DFT results

| Compound | System | Theory | Closest-contact distance between adsorbate P and surface Cl atoms not bonded to each other [Å] | Largest change in P-H bond length on adsorption [Å] |
|---|---|---|---|---|
| PH₃ adsorption on Si(100)-2×1 with a single Cl on each atom of every dimer | molecularly adsorbed at 0.85 per nm² | r2SCAN+rVV10 | 3.60 | -0.001 |